Computed values

We ran PBEsol (partly with r²SCAN force constants) + T-matrix on the point defect F_C in 4H-silicon carbide (4H, h C site, q=0, 1 unpaired electron(s), F relaxed away from the ideal site) (remark: not checked against measurements; leaves out scattering by the defect's spin or reorientation; from a small supercell, whose images affect the defect strongly; rough, as an atom is too loosely held to be harmonic) and found that its lowest resonance frequency of phonon scattering from scattering phase shifts, sharp and broad resonances alike is 3.5 THz.